With rev-vdW-DF2, we obtain for 2H-WSe2 (P63/mmc) (sheared by +6.75% between the [1-100] and [11-20] axes) an energy relative to the unstrained cell of 22.45 meV/atom and a shear stress of 5.089 GPa.

Calculations on Cd2Fe3Si (R-3m) with r2SCAN yield a magnetic moment of 1.26 μB/atom.

With r2SCAN, we obtain for Mg3Zr (P4/mmm) (remark: without LO-TO splitting) a highest zone-center phonon of 269 cm-1.

With rMS-RPBEl, we obtain for K2CdGeTe4 (I-4) (remark: doubtful) an electron effective mass of 0.43 m_e.